Computed values

According to r2SCAN+D3(BJ), the (10-10) surface of Sc3CuZn3Si2 in P-62m (16.6 Å film) has a density of states within about 0.2 eV of the Fermi energy of 0.390 states/eV per atom.

At the PBEsol level, the (001) surface of Cu2Al in I41/amd (11.1 Å film) shows a density of states within about 0.2 eV of the Fermi energy of 0.277 states/eV per atom.